HSE gives Al-for-Hf substitution in a monoclinic HfO₂(010) stack with TiN(001) electrodes on both sides and 7.5 extra O per nm² (5.8 Å from the electrode's outer plane at interface 1, in the monoclinic HfO2, at a site bonded to 7 O, 9.4×10¹³ per cm²) (remark: one site in one model) a charge state q(EF = EF,electrode) of -1 e, a number of electrons transferred from the defect to the electrode (Bader) of -0.37, a nearest-neighbour distance of the Al atom (Al–O) of 1.830 angstrom and a net atomic charge of Al from Bader analysis of 2.59 e.